1. ordered LaSe₀.₅S₁.₅ (Pc, No. 7): vdW-DF-cx (remark: doubtful: it includes the strain energy of another functional's geometry) energy of mixing from LaSe2 and LaS2 in the P21/c structure -1.036 meV/atom